Task: estimate the HISS result for the (100) surface of In4PAs3 (space group Pmn21) (10.7 Å film).
Answer: ionisation energy 5.57 eV

Q: What does HSEsol give for an atomically thin sheet of monoclinic CaSb2F12 (space group #5) (layer number N = 1)?
A: The ionisation energy is 12.48 eV.

Task: estimate the HSE06 result for the monoclinic SrBiO2Cl(010) surface (space group #11) (8.4 Å thick film).
Answer: ionisation energy 6.24 eV

Q: What does HSE06+D3(BJ) give for an atomically thin sheet of monoclinic PdSnSe4 (space group #10) (3-layer stack)?
A: The ionisation energy is 5.74 eV.

Task: estimate the r2SCAN result for the monoclinic KAuBr3(100) surface (space group #12) (21.5 Å thick film).
Answer: ionisation energy 5.78 eV

Task: estimate the r2SCAN+SOC result for the (110) surface of BaGeP2 (space group I-42d) (10.2 Å film).
Answer: ionisation energy 4.21 eV

Q: What does HISS give for the monoclinic RbAgO2(100) surface (space group #15) (6.5 Å thick film)?
A: The ionisation energy is 4.82 eV.

Task: estimate the N12 result for a sheet of Sc2O2ClBr (space group Pmm2) (2 layers) (remark: doubtful).
Answer: ionisation energy 7.35 eV

Task: estimate the HSE06 result for the double perovskite MgLa2RhO6(010) surface (11.2 Å thick film) (remark: doubtful: this k-mesh is coarse for a metal).
Answer: ionisation energy 6.16 eV

Q: What does PBEsol+D3(BJ) give for the trigonal CsKCd2Sb2(11-20) surface (space group #164) (4.8 Å thick film)?
A: The ionisation energy is 3.01 eV.

Task: estimate the HSE06 result for N_{O} in a sheet of Pb2CdO2I2 (1 out of 10).
Answer: ionisation energy 6.13 eV

Task: estimate the HSE06 result for the tetragonal Cs2UO4(100) surface (space group #139) (10.9 Å thick film).
Answer: ionisation energy 4.18 eV